Simulation summary

Crystal	Theory	Remark	Result
hexagonal InGaO₃(101̄2)/tetragonal AgGaSe₂(110) junction, fit 2	r²SCAN+rVV10	-	interfacial work of separation 1.04 J/m^2; shortest nearest-neighbor distance across the interface 1.81 angstrom; dipole potential step across the interface 0.329 eV
face-centered cubic Al(111)/rhombohedral Ge₄As₂Te₇(0001) junction	r²SCAN+rVV10	this method failed a lab check: work of separation	interfacial work of separation 0.612 J/m^2
orthorhombic CaTi₂O₄(001)/tetragonal SnO₂(100) junction	r²SCAN+rVV10	this method failed a lab check: work of separation	interfacial work of separation 2.43 J/m^2
monolayer phosphorene in contact with PtTe₂	r²SCAN+rVV10	-	work of adhesion W_adh for rigid separation 0.323 J/m^2; height of the monolayer above the substrate surface 3.42 angstrom; WF of the contact 4.38 eV; shift of the vacuum level caused by the 2D overlayer 0.120 eV
Pt(111) on GeO₂(0001) (quartz structure)	r²SCAN+rVV10	this method failed a lab check: a work of adhesion's change between two substrates	interfacial work of separation 0.470 J/m^2; adhesion energy W_ad (capped at twice the metal's surface energy) 0.468 J/m^2; equilibrium wetting angle θ_eq 141 deg
Co₃Ir on top of a-Al₂O₃	DFT-r2SCAN	a learned potential made the glass	Φ_m,vac (separated metal slab) 4.45 eV; work of adhesion W_ad for rigid separation 1.81 J/m^2
tetragonal ZrSiS(001)/rhombohedral Ge₄As₂Te₇(0001) junction	r²SCAN+rVV10	-	shortest nearest-neighbor distance across the interface 3.59 angstrom; dipole potential step across the interface 0.251 eV
interface between HfGe₂ and AlAs(110)	r²SCAN with HSE06 band edges	this method failed a lab check: a barrier's change between two contacts on one III–V crystal; this method failed a lab check: a barrier's change between two nitrides or other such compounds on Si or Ge	Schottky barrier Φ_n 0.865 eV; Schottky barrier Φ_p 1.13 eV
tetragonal Ti₅Si₄(100)/B3 AlSb(110) junction	r²SCAN+rVV10	-	shortest nearest-neighbor distance across the interface 2.50 angstrom; dipole potential step across the interface -0.852 eV
cubic PbS(100)/cubic CaO(100) junction	r²SCAN+rVV10	-	interfacial work of separation 0.520 J/m^2; shortest nearest-neighbor distance across the interface 2.46 angstrom; dipole potential step across the interface 1.04 eV
zircon-type TaBO₄(100) on a tetragonal BaTiO₃(110) substrate	r²SCAN+rVV10 with HSE06 band edges	-	E_v(TaBO₄) - E_v(BaTiO₃) 0.214 eV; E_c(TaBO₄) - E_c(BaTiO₃) 2.22 eV
cubic ZrN(100)/cubic LaAlO₃(110) junction	r²SCAN+rVV10	this method failed a lab check: work of separation	interfacial work of separation 1.65 J/m^2
hexagonal LaSeF(101̄2) on a cubic Ge(110) substrate, fit 2	r²SCAN+rVV10 with HSE06 band edges	-	E_v(LaSeF) - E_v(Ge) -1.92 eV; E_c(LaSeF) - E_c(Ge) -0.145 eV
rhombohedral SrCN₂(011̄2)/cubic PbTiO₃(110) junction, fit 2	r²SCAN+rVV10	-	interfacial work of separation 0.773 J/m^2; shortest nearest-neighbor distance across the interface 2.29 angstrom; dipole potential step across the interface -0.754 eV
interface between Pd and CdS(0001̄)	DFT-r2SCAN	-	areal energy density of the interface 0.550 J/m^2
TaN(112̄0) [P6̄m2]/ε-ZnO₂H₂(001) junction	r²SCAN+rVV10	this method failed a lab check: work of separation	interfacial work of separation 2.78 J/m^2